Computed values

amorphous Ga-Zn-O with Ga:Zn = 5:1, Ga atom (with a share of the trapped electrons; neighbours O at 1.85, 1.90 and 1.94 Å; nearest metal Ga at 2.41 Å; 1.57 Å from the defect) at an O vacancy (charge 0; the missing O was bonded to 2 Ga and 1 Zn; nearest metals Ga at 1.4 Å, Ga at 1.6 Å, Zn at 2.3 Å, Ga at 2.8 Å and Ga at 3.2 Å) / r2SCAN meta-GGA (remark: such values missed their lab check; a learned potential made the glass) / NQCC C_Q for Ga-71 -22.3 MHz / η_Q 0.49